* EtOH adsorbed on Si(100)-(2×1), with one Br on each dimer atom, coverage 0.85 × 10¹⁴ cm⁻², molecular state: HSE06-D3//r²SCAN+rVV10 (remark: not checked against measurements) binding energy to the surface (negative if bound) -0.28 eV